Within r2SCAN, LaSiO (P-3m1) is found to have a shear modulus of 28 GPa and a Young's modulus of 75 GPa.